Calculated properties

[GGA-PBEsol] TaNb3N4 in P-6m2, -0.75% uniaxial strain along [0001]: mean lateral strain ε_lat = 0.136 %
[GGA-PBEsol] TaSi3C2Ge2 in P3m1, at 15 GPa: DOS within ~0.2 eV of E_F = 0.253 states/eV per atom